Computed values

PBEsol run on Ta2RuCo3 in P63/mmc, neutral Ru vacancy, 36-atom cell finished: density of states within about 0.4 eV of the Fermi energy = 1.286 states/eV per atom, near-E_F spin polarization = -10.95 %, cell spin magnetic moment = 8.192 μB, largest on-site spin moment = 0.738 μB
r²SCAN run on Ta2VRu5 in No. 55, neutral point defect Ta_{V}, supercell of 32 atoms finished: density of states within about 0.4 eV of the Fermi energy = 0.487 states/eV per atom
r2SCAN-L run on Ru2IrCuAl4 in No. 123 finished: density of states within about 0.4 eV of the Fermi energy = 0.317 states/eV per atom
SCAN+rVV10 run on ScV3B8 in No. 191, neutral point defect Vac_{Sc}, supercell of 48 atoms finished: density of states within about 0.4 eV of the Fermi energy = 0.302 states/eV per atom
r²SCAN run on Ca2CoNiN2 in P42/mnm, O substituting for N, 1 in 8 finished: density of states within about 0.4 eV of the Fermi energy = 0.373 states/eV per atom, near-E_F spin polarization = 29.07 %, cell spin magnetic moment = 5.01 μB, largest on-site spin moment = 1.519 μB
sX-LDA run on CV2 in No. 164 finished: density of states within about 0.4 eV of the Fermi energy = 0.403 states/eV per atom
r²SCAN run on CaPd4Ge2 in P42/mnm, Au substituting for Pd, 1 in 16 finished: density of states within about 0.4 eV of the Fermi energy = 0.439 states/eV per atom
PBEsol run on Ba2YSnO6 in No. 225, point defect F_{O}, 1 out of 18 finished: density of states within about 0.4 eV of the Fermi energy = 0.704 states/eV per atom
WC run on Fe3Pt4PdNi4 in No. 6, neutral point defect Pd_{Fe} (next to 6 Ni, 2 Pd and 4 Pt), supercell of 24 atoms finished: density of states within about 0.4 eV of the Fermi energy = 0.900 states/eV per atom, near-E_F spin polarization = -42.72 %, cell spin magnetic moment = 24.3 μB, largest on-site spin moment = 3.139 μB
PBEsol run on Pd2Sb in No. 9 finished: density of states within about 0.4 eV of the Fermi energy = 0.285 states/eV per atom
LDA run on LaIrPd in Imma finished: density of states within about 0.4 eV of the Fermi energy = 0.687 states/eV per atom
PBEsol run on Li3BaNb4O12 in No. 204, point defect Ga_{Li}, 1 out of 6 finished: density of states within about 0.4 eV of the Fermi energy = 0.141 states/eV per atom